DFT results

| compound | symmetry | system | functional | remark | wave number within the harmonic approximation [cm⁻¹] |
|---|---|---|---|---|---|
| monoclinic HfO2 | P21/c, monoclinic | Ca substituting for Hf complexed with S substituting for O, charge +4, at a 3-fold site of O, C1 symmetry, local vibrational mode: the 2nd highest of 3 | RPBE at r2SCAN's lattice | its lab check passed, but had no case like this; the structure may be metastable in r2SCAN | 820 |